{"compound": "amorphous Al₂O₃ with 7.2 OH groups/nm²", "system": "intact adsorbed Si(OEt)4, coverage = 0.45/nm2", "method": "r²SCAN on r²SCAN+rVV10 geometries", "remark": "one small patch, and a learned potential made the glass; the surface is metastable, as it has a lower form", "shift of the vacuum level by the adsorbate (relative to the adsorbate-free surface) [eV]": -0.61}
{"compound": "bare m-ZrO₂(-111) surface", "system": "intact adsorbed AlMe2Cl, coverage = 0.75/nm2", "method": "r²SCAN on r²SCAN+rVV10 geometries", "shift of the vacuum level by the adsorbate (relative to the adsorbate-free surface) [eV]": 0.21}
{"compound": "(-111)-oriented monoclinic HfO₂ after surface hydroxylation (2.3 × 10¹⁴ terminal and 2.3 × 10¹⁴ bridging OH groups/cm²)", "system": "intact adsorbed Ru(EtCp)2, coverage = 0.76/nm2", "method": "r²SCAN on r²SCAN+rVV10 geometries", "shift of the vacuum level by the adsorbate (relative to the adsorbate-free surface) [eV]": -0.42}